Simulation summary

compound	space group	case	method	resistivity ρ at 300 K [micro-ohm cm]
HfNb2Ti3N6	P312	on the lattice of HfNb2Mo3N6	r2SCAN meta-GGA	37.4
Ti3CuAl2	P4/mmm	-	DFT (PBEsol)	27.4
Sr2IrGe	R3m	-	r2SCAN meta-GGA	29.4
LaYCu2	Amm2	-	r2SCAN meta-GGA	69.3
CuRh₃Al₄	Pmmm	-	DFT (PBEsol)	12.8
Hf₂CSb	P6₃/mmc	-	DFT (PBEsol)	18.9
WRuIrRh	Pmmm	in the unit cell of WRuIrCo	r2SCAN meta-GGA	7.0
YRhAuCu	Pmmm	-	DFT (PBEsol)	7.3